Simulation summary

When Cs₂AgIrCl₆ (space group Fm3̄m) is calculated with r2SCAN0, the calculated smallest direct gap is 3.261 eV.
We ran r2SCAN+SOC on W₃BC₃ (space group Imm2) and found that its density of states within about 0.2 eV of the Fermi level is 0.486 states/eV per atom.